crystal & symmetry & case & method & remark & result \\
\hline
Al2YLuO6 & P2_1/m & - & hybrid DFT (HSE06) & - & computed band-gap energy 7.65 eV \\
Ba2SrZrH2O4 & P21/c & - & DFT (r2SCAN) & - & cell volume per atom 16.5 Å3/atom \\
Zr$_{3}$GeN & Cmcm & - & DFT (r2SCAN) & - & G 98 GPa; Young's modulus of elasticity 245 GPa \\
(0001)-oriented Pd$_{2}$GaSn$_{3}$ surface & R$\bar{3}$m & slab: large & RPBE & - & C adsorption energy (RPBE) 4.69 eV; RPBE adsorption energy of CH$_{3}$ 0.93 eV; ΔE_C* − ΔE_CH$_{3}$* from RPBE 3.76 eV \\
Li$_{3}$Bi$_{3}$Te$_{2}$O$_{12}$ & Ia$\bar{3}$d & - & DFT (r2SCAN) & - & electron self-trapping energy 1.24 eV; energy of the self-trapped electron level below the conduction band edge 2.81 eV; electron self-trapping energy at a metal or metalloid site 1.24 eV \\
Ba$_{2}$NiF$_{6}$ & I4/mmm & - & r²SCAN+U+rVV10 & - & cell volume per atom 14.6 Å3/atom \\
AuInSe2 & I-42m & temperature: 300, carriers: electrons, doping: 19 & DFT (r2SCAN) & - & AMSET peak σS² along the most favourable axis divided by σS² along the least favourable axis at equal n-type doping and 300 K 1.1; peak dimensionless figure of merit for electron carriers at 300 K with an assumed phonon thermal conductivity κ$_{ph}$ 0.14; electron deformation potential 3.3 eV; electronic relative permittivity ε$_{el}$ provided to AMSET 6.6; zero-frequency dielectric constant ε(0) given to AMSET 9.7 \\
Cu$_{3}$Sc$_{2}$GaO$_{6}$ & P6$_{3}$22 & - & hybrid DFT (HSE06) & - & computed band-gap energy 3.50 eV \\
Ti$_{3}$C & P$\bar{3}$m1 & - & DFT (r2SCAN) & - & calculated density 4.52 g/cm3; signed distance to the hull of all other phases (positive above) 52 meV/atom; E$_{coh}$ 5.93 eV/atom; DOS at E$_{F}$ 0.61 per eV per atom \\
Cr3Nb9S16 & P-6 & (10-10) surface & DFT (r2SCAN) & on the CrNb side of (10−10), next to Cr and Nb & CH$_{4}$ dissociated-state energy with the fragments next to each other (r2SCAN meta-GGA) -0.55 eV \\
HfFe & Pm$\bar{3}$m & - & DFT (r2SCAN) & - & bulk modulus 157 GPa \\
NaPO3 & P-1 & - & DFT (r2SCAN) & - & bulk modulus 49 GPa \\
Mg$_{2}$Ga$_{4}$O$_{2}$S$_{5}$Cl$_{2}$ & P$\bar{3}$m1 & - & DFT (r2SCAN) & - & cell volume per atom 19.3 Å3/atom \\
ErCl$_{2}$ & P6$_{3}$/mmc & - & vdW-DF-cx & 4f moments left out & total magnetic moment per area of an isolated single layer 8.8 μB per nm² \\
(001)-oriented Li$_{3}$Zn$_{2}$Be$_{2}$Al$_{3}$S$_{10}$ surface & P2$_{1}$ & - & DFT (r2SCAN) & - & E$_{surf}$ 0.49 J m-2 \\
KMo$_{2}$O$_{4}$ & P$\bar{1}$ & - & DFT (r2SCAN) & - & calculated density 5.18 g/cm3; signed distance to the hull of all other phases (positive above) -4 meV/atom; E$_{coh}$ 5.43 eV/atom \\